{"compound": "H atom transfer from adsorbed CH3CH to the Si-terminated NiSi2(111) surface, leaving CH3C*", "method": "harmonic transition-state theory on RPBE//rev-vdW-DF2", "log10 of the forward rate constant in s⁻¹ (200 °C)": -2.1, "log10 of the forward rate constant in s⁻¹ (300 °C)": 0.6, "log10 of the forward rate constant in s⁻¹ (400 °C)": 2.5, "log10 of the backward rate constant in s⁻¹ (300 °C, per site at unit coverages)": 4.2}
{"compound": "O atom transfer from adsorbed CH3C(CH3)O to the Al-terminated Al3Ti(110) surface, leaving CH3CCH3*", "method": "harmonic transition-state theory on rev-vdW-DF2", "remark": "this method missed its lab check on barriers", "log10 of the forward rate constant in s⁻¹ (200 °C)": 11.5, "log10 of the forward rate constant in s⁻¹ (300 °C)": 11.9, "log10 of the forward rate constant in s⁻¹ (400 °C)": 12.1, "log10 of the backward rate constant in s⁻¹ (300 °C, per site at unit coverages)": 1.0, "log10 of the reaction probability per collision from the gas (300 °C)": 0.0}
{"compound": "dissociation of HCN* into CH* and N* on the Si-terminated (112) surface of tetragonal MoSi2 precovered with 16.9 Si/nm²", "system": "1.24 nm² cell", "method": "harmonic transition-state theory on optB88-vdW//rev-vdW-DF2", "remark": "the same calculation in rev-vdW-DF2 missed its lab check on clean surfaces' barriers; the surface itself rearranges; the layer rearranges into a lower form than its reference; the layer has a lower arrangement that the search missed; the barrier may be too high, as the path starts above the reactants' lowest state; counts from the reactant's rearranged layer; the top may be too high, as its layer is in a higher form than the reactant's", "log10 of the forward rate constant in s⁻¹ (200 °C)": 0.9, "log10 of the forward rate constant in s⁻¹ (300 °C)": 2.9, "log10 of the forward rate constant in s⁻¹ (400 °C)": 4.4, "log10 of the backward rate constant in s⁻¹ (300 °C, per site at unit coverages)": -0.6}
{"compound": "dissociation of adsorbed C2H5 into adsorbed CH3CH and H on the Al/Sc-terminated Al3Sc(111) surface", "method": "harmonic transition-state theory on RPBE//rev-vdW-DF2", "log10 of the forward rate constant in s⁻¹ (200 °C)": 3.7, "log10 of the forward rate constant in s⁻¹ (300 °C)": 5.4, "log10 of the forward rate constant in s⁻¹ (400 °C)": 6.5, "log10 of the backward rate constant in s⁻¹ (300 °C, per site at unit coverages)": 2.7}
{"compound": "the reaction Al(CH3CH(CH2)CH3)2(EtCp)* → Al(CH3CH(CH2)CH3)(EtCp)* + CH3CH(CH2)CH3* on Al-terminated RuAl(100)", "method": "harmonic transition-state theory on r²SCAN+rVV10//rev-vdW-DF2", "remark": "the same calculation in rev-vdW-DF2 missed its lab check on barriers", "log10 of the forward rate constant in s⁻¹ (200 °C)": 7.0, "log10 of the forward rate constant in s⁻¹ (300 °C)": 7.8, "log10 of the forward rate constant in s⁻¹ (400 °C)": 8.3, "log10 of the backward rate constant in s⁻¹ (300 °C, per site at unit coverages)": 8.0, "log10 of the reaction probability per collision from the gas (300 °C)": 0.0}
{"compound": "the reaction Co(C2H5)Cl* → CoCl* + C2H5* on Al/Co-terminated CoAl(110)", "method": "harmonic transition-state theory on optB88-vdW//rev-vdW-DF2", "remark": "the same calculation in rev-vdW-DF2 missed its lab check on barriers; the program warned about an electronic state", "log10 of the forward rate constant in s⁻¹ (200 °C)": 10.0, "log10 of the forward rate constant in s⁻¹ (300 °C)": 10.3, "log10 of the forward rate constant in s⁻¹ (400 °C)": 10.6, "log10 of the backward rate constant in s⁻¹ (300 °C, per site at unit coverages)": 8.6}
{"compound": "*CH3C(C)C(CH3)O → *CH3C(C)C(CH2)O + *H over Ru(0001)", "method": "harmonic transition-state theory on rev-vdW-DF2", "remark": "this method missed its lab check on barriers", "log10 of the forward rate constant in s⁻¹ (200 °C)": 8.1, "log10 of the forward rate constant in s⁻¹ (300 °C)": 8.8, "log10 of the forward rate constant in s⁻¹ (400 °C)": 9.4, "log10 of the backward rate constant in s⁻¹ (300 °C, per site at unit coverages)": 6.4}
{"compound": "the reaction Ru(PF3)4* → Ru(PF3)3* + PF3* on Ru/Si-terminated CsCl-type RuSi(110)", "method": "harmonic transition-state theory on RPBE//rev-vdW-DF2", "remark": "the saddle has no imaginary mode on a rigid slab", "log10 of the forward rate constant in s⁻¹ (200 °C)": 12.4, "log10 of the forward rate constant in s⁻¹ (300 °C)": 12.4, "log10 of the forward rate constant in s⁻¹ (400 °C)": 12.4, "log10 of the backward rate constant in s⁻¹ (300 °C, per site at unit coverages)": -6.9}
{"compound": "reaction Pt(CH3)(Cp)* → Pt(Cp)* + CH3* on Si-terminated PtSi(011) (axes b < a < c)", "method": "harmonic transition-state theory on optB88-vdW//rev-vdW-DF2", "remark": "the same calculation in rev-vdW-DF2 missed its lab check on barriers; the surface itself rearranges; the saddle is mainly another motion than the bond's breaking", "log10 of the forward rate constant in s⁻¹ (200 °C)": 9.0, "log10 of the forward rate constant in s⁻¹ (300 °C)": 9.7, "log10 of the forward rate constant in s⁻¹ (400 °C)": 10.2}
{"compound": "formation of Ni(CH2CHCH)* and H* from Ni(CH2CHCH2)* on the Al/Ni-terminated NiAl(110) slab with Al preadsorbed at an areal density of 12.8 nm⁻²", "system": "0.94 nm² cell", "method": "harmonic transition-state theory on rev-vdW-DF2", "remark": "this method missed its lab check on clean surfaces' barriers; the barrier may be too high, as the path starts above the reactants' lowest state; the surface itself rearranges; the barrier may be too low, as DFT didn't follow the whole path", "log10 of the forward rate constant in s⁻¹ (200 °C)": -6.2, "log10 of the forward rate constant in s⁻¹ (300 °C)": -3.1, "log10 of the forward rate constant in s⁻¹ (400 °C)": -0.9, "log10 of the backward rate constant in s⁻¹ (300 °C, per site at unit coverages)": 3.2}
{"compound": "reaction Mo(N(CH3)2)4* → Mo(N(CH3)2)3* + N(CH3)2* on Mo(110) precovered with 11.4 H per nm²", "system": "1.75 nm² cell", "method": "harmonic transition-state theory on rev-vdW-DF2", "remark": "this method missed its lab check on clean surfaces' barriers; may be too fast, as any rise to the separated fragments isn't counted", "log10 of the forward rate constant in s⁻¹ (200 °C)": 10.8, "log10 of the forward rate constant in s⁻¹ (300 °C)": 11.0, "log10 of the forward rate constant in s⁻¹ (400 °C)": 11.2, "log10 of the reaction probability per collision from the gas (300 °C, if the layer doesn't block it)": 0.0}
{"compound": "conversion of TiBr2* and H* to TiBr* and HBr* on the Si-terminated (210) facet of TiSi (unit cell with b < c < a)", "method": "harmonic transition-state theory on rev-vdW-DF2", "remark": "this method missed its lab check on barriers; the saddle is mainly another motion than the bond's breaking", "log10 of the forward rate constant in s⁻¹ (200 °C, per site at unit coverages)": -13.1, "log10 of the forward rate constant in s⁻¹ (300 °C, per site at unit coverages)": -8.2, "log10 of the forward rate constant in s⁻¹ (400 °C, per site at unit coverages)": -4.8, "log10 of the backward rate constant in s⁻¹ (300 °C, per site at unit coverages)": 11.2}